Task: estimate the r2SCAN+U result for Cu3GeCl2F6 (space group C2/m).
Answer: Cl quadrupolar coupling constant CQ (absolute value) 24.7 MHz and Cl NQR frequency ν_NQR (highest line) 12.9 MHz

Q: What does DFT-r2SCAN give for In2Ga4Bi (space group P2/m, monoclinic)?
A: The Bi quadrupolar coupling constant CQ (absolute value) is 232 MHz and the Bi NQR frequency ν_NQR (highest line) is 37.0 MHz.

Task: estimate the DFT-r2SCAN result for Nb6VNi (space group I4/mmm, tetragonal).
Answer: Ni quadrupolar coupling constant CQ (absolute value) 6.19 MHz and Ni NQR frequency ν_NQR (highest line) 3.09 MHz

Task: estimate the DFT-r2SCAN result for Ta2MoB6 (space group P6/mmm, hexagonal).
Answer: Mo quadrupolar coupling constant CQ (absolute value) 0.792 MHz, Mo NQR frequency ν_NQR (highest line) 0.237 MHz, EFG tensor eigenvalue Vzz for B -0.25 ×10²¹ V/m², EFG asymmetry parameter η at the B site 0.55, B quadrupolar coupling constant CQ (absolute value) 0.249 MHz and B NQR frequency ν_NQR (highest line) 0.131 MHz

Q: What does DFT-r2SCAN give for La2FeCuN (space group P4/mmm, tetragonal)?
A: The N quadrupolar coupling constant CQ (absolute value) is 0.318 MHz and the N NQR frequency ν_NQR (highest line) is 0.239 MHz.

Task: estimate the DFT-r2SCAN result for ScMnCoB2 (space group I-4m2, tetragonal).
Answer: Mn quadrupolar coupling constant CQ (absolute value) 8.31 MHz, Mn NQR frequency ν_NQR (highest line) 2.49 MHz, EFG tensor eigenvalue Vzz for Co -3.09 ×10²¹ V/m², EFG asymmetry parameter η at the Co site 0.00, Co quadrupolar coupling constant CQ (absolute value) 31.4 MHz and Co NQR frequency ν_NQR (highest line) 6.73 MHz

Q: What does r2SCAN+rVV10 give for C14H16AlNS2 (space group P-1, triclinic)?
A: The Al quadrupolar coupling constant CQ (absolute value) is 23.7 MHz and the Al NQR frequency ν_NQR (highest line) is 7.07 MHz.

Q: What does DFT-r2SCAN give for TaMn2Pt (space group P4/mmm, tetragonal)?
A: The Mn quadrupolar coupling constant CQ (absolute value) is 10.2 MHz and the Mn NQR frequency ν_NQR (highest line) is 3.07 MHz.

Q: What does r2SCAN+rVV10 give for CuInTe2 (space group R3m, rhombohedral)?
A: The In quadrupolar coupling constant CQ (absolute value) is 187 MHz and the In NQR frequency ν_NQR (highest line) is 31.1 MHz.

Task: estimate the r2SCAN+rVV10 result for C39H31NO4S (space group P1, triclinic).
Answer: S quadrupolar coupling constant CQ (absolute value) 7.60 MHz and S NQR frequency ν_NQR (highest line) 3.80 MHz

Q: What does r2SCAN+rVV10 give for RbZnInBr4 (space group P21/m, monoclinic)?
A: The Zn quadrupolar coupling constant CQ (absolute value) is 3.12 MHz, the Zn NQR frequency ν_NQR (highest line) is 0.826 MHz, the EFG tensor eigenvalue Vzz for In is -1.22 ×10²¹ V/m², the EFG asymmetry parameter η at the In site is 0.19, the In quadrupolar coupling constant CQ (absolute value) is 22.8 MHz and the In NQR frequency ν_NQR (highest line) is 3.78 MHz.

Task: estimate the r2SCAN+rVV10 result for C10H8Br2HgN2S2 (space group C2/c, monoclinic).
Answer: S quadrupolar coupling constant CQ (absolute value) 41.6 MHz, S NQR frequency ν_NQR (highest line) 22.9 MHz, EFG tensor eigenvalue Vzz for Br 40.4 ×10²¹ V/m², EFG asymmetry parameter η at the Br site 0.03, Br quadrupolar coupling constant CQ (absolute value) 302 MHz and Br NQR frequency ν_NQR (highest line) 151 MHz

Task: estimate the DFT-r2SCAN result for Zr2NbGa2 (space group P4/mbm, tetragonal).
Answer: Nb quadrupolar coupling constant CQ (absolute value) 56.9 MHz, Nb NQR frequency ν_NQR (highest line) 9.48 MHz, EFG tensor eigenvalue Vzz for Ga -3.70 ×10²¹ V/m², EFG asymmetry parameter η at the Ga site 0.44, Ga quadrupolar coupling constant CQ (absolute value) 15.3 MHz and Ga NQR frequency ν_NQR (highest line) 7.89 MHz

Task: estimate the r2SCAN+rVV10 result for CsKBeBr4 (space group P21/m, monoclinic).
Answer: K quadrupolar coupling constant CQ (absolute value) 1.66 MHz, K NQR frequency ν_NQR (highest line) 0.869 MHz, EFG tensor eigenvalue Vzz for Be 0.07 ×10²¹ V/m², EFG asymmetry parameter η at the Be site 0.18, Be quadrupolar coupling constant CQ (absolute value) 0.089 MHz and Be NQR frequency ν_NQR (highest line) 0.045 MHz

Task: estimate the DFT-r2SCAN result for ScZr2Rh3 (space group P4/mmm, tetragonal).
Answer: Zr quadrupolar coupling constant CQ (absolute value) 4.06 MHz and Zr NQR frequency ν_NQR (highest line) 1.22 MHz

Task: estimate the r2SCAN+rVV10 result for AlHS (space group Pnnm, orthorhombic).
Answer: H quadrupolar coupling constant CQ (absolute value) 0.072 MHz, H NQR frequency ν_NQR (highest line) 0.055 MHz, EFG tensor eigenvalue Vzz for S -6.32 ×10²¹ V/m², EFG asymmetry parameter η at the S site 0.07, S quadrupolar coupling constant CQ (absolute value) 10.6 MHz and S NQR frequency ν_NQR (highest line) 5.31 MHz

Q: What does DFT-r2SCAN give for Ru2HfSn (space group P4/mmm, tetragonal)?
A: The Hf quadrupolar coupling constant CQ (absolute value) is 703 MHz, the Hf NQR frequency ν_NQR (highest line) is 151 MHz, the EFG tensor eigenvalue Vzz for Sn is 8.53 ×10²¹ V/m² and the EFG asymmetry parameter η at the Sn site is 0.00.

Q: What does DFT-r2SCAN give for Sr3Ga2Ge2 (space group C2/m, monoclinic)?
A: The Ge quadrupolar coupling constant CQ (absolute value) is 52.7 MHz and the Ge NQR frequency ν_NQR (highest line) is 8.60 MHz.

Task: estimate the r2SCAN+U result for MgNb4VO12 (space group P1, triclinic).
Answer: V quadrupolar coupling constant CQ (absolute value) 1.30 MHz and V NQR frequency ν_NQR (highest line) 0.278 MHz

Q: What does r2SCAN+U+rVV10 give for Sr2CuO2I2 (space group I4/mmm, tetragonal)?
A: The Cu quadrupolar coupling constant CQ (absolute value) is 55.7 MHz, the Cu NQR frequency ν_NQR (highest line) is 27.8 MHz, the EFG tensor eigenvalue Vzz for O is 11.1 ×10²¹ V/m², the EFG asymmetry parameter η at the O site is 0.28, the O quadrupolar coupling constant CQ (absolute value) is 6.87 MHz and the O NQR frequency ν_NQR (highest line) is 2.03 MHz.

Task: estimate the DFT-r2SCAN result for MnGa4Al (space group I4/mcm, tetragonal).
Answer: Ga quadrupolar coupling constant CQ (absolute value) 28.8 MHz, Ga NQR frequency ν_NQR (highest line) 16.6 MHz, EFG tensor eigenvalue Vzz for Al -4.20 ×10²¹ V/m², EFG asymmetry parameter η at the Al site 0.00, Al quadrupolar coupling constant CQ (absolute value) 14.9 MHz and Al NQR frequency ν_NQR (highest line) 4.47 MHz

Q: What does DFT-r2SCAN give for Sc2NiIr (space group P4/mmm, tetragonal)?
A: The Ni quadrupolar coupling constant CQ (absolute value) is 1.17 MHz and the Ni NQR frequency ν_NQR (highest line) is 0.586 MHz.

Q: What does r2SCAN+U give for Ba2PuTaO6 (space group C2/m)?
A: The Ta quadrupolar coupling constant CQ (absolute value) is 137 MHz and the Ta NQR frequency ν_NQR (highest line) is 28.8 MHz.

Q: What does DFT-r2SCAN give for HfMnRu2 (space group P4/mmm, tetragonal)?
A: The Mn quadrupolar coupling constant CQ (absolute value) is 0.715 MHz, the Mn NQR frequency ν_NQR (highest line) is 0.215 MHz, the EFG tensor eigenvalue Vzz for Ru is -3.55 ×10²¹ V/m², the EFG asymmetry parameter η at the Ru site is 0.71, the Ru quadrupolar coupling constant CQ (absolute value) is 39.5 MHz and the Ru NQR frequency ν_NQR (highest line) is 11.0 MHz.